Computed values

When Sr6In5Al (Cmmm) is calculated with DFT-r2SCAN, the unscreened Drude plasma energy is 5.43 eV, the lowest bare plasma energy over all polarisations is 5.28 eV, the lowest-energy plasmon is 10.05 eV, the Q_LSP (−ε′/ε″) at 633 nm is 0.81, the total solar absorptance of an opaque surface is 34 % and the luminous transmittance of a 10 nm thick film is 36 %.

When Y5InSi2 (I4/mcm) is calculated with DFT-r2SCAN, the incompressibility is 60 GPa.